Compound, Symmetry, System, Theory, Remark, Quadrupole coupling eQVzz/h of ⁶⁹Ga [MHz], Net spin on the atom (in its Voronoi cell) [electrons]
GaN (gallium nitride), -, "Co-on-Ga substitution (Co_Ga), charge 0, spin 2, about Cs symmetry, nucleus: Ga with 4 N at 1.94 to 1.95 Å, 3.18 Å from the atom with the most spin, mean of 2 alike, the higher in isotropic coupling's size of 2 such", PBEsol on HSE06 geometries, not a gapped ground state in this method, -2.16, 0.012
beta-gallium oxide, C2/m, "vacancy on the Ga sublattice next to the H interstitial (V_Ga–H_i), charge -1, spin 1/2, on the Ga site with 4 O at a mean 1.84 Å, about Cs symmetry, nucleus: Ga with 4 O at 1.83 to 1.87 Å, 3.24 Å from the atom with the most spin, mean of 2 alike", r²SCAN on HSE06 geometries, -, 14.9, -0.001